Computed values

## In$_{4}$GaP$_{4}$Sb (Imm2), (0 1 0) surface, 8.4 Å thick film
r²SCAN results
electron affinity χ: 3.96 eV

## Sn$_{8}$Ge$_{3}$Si$_{5}$ (Pm), substitutional Pb impurity at the Sn site (site 7 of 8), sublattice concentration 1/16
r²SCAN results
density of states within about 0.4 eV of the Fermi energy: 0.101 states/eV per atom